Computed values

An isolated sheet of 1T-tantalum disulphide (P-3m1) (1-layer-thick film) was studied in rev-vdW-DF2, where its DOS near EF (about ±0.2 eV) equals 0.523 states/eV per atom.
A (101)-oriented surface of PtAl (P4/mmm) (12.8 Å slab) was studied in PBE, where its DOS near EF (about ±0.2 eV) equals 0.279 states/eV per atom.